Q: What does r2SCAN give for tetragonal Zn₄NiY₅ [P4/mmm]?
A: The Y 4d PDOS at EF (states/eV/Y atom) is 1.12, the Ni 3d PDOS at EF (states/eV/Ni atom) is 0.36 and the Zn 3d PDOS at EF (states/eV/Zn atom) is 0.021.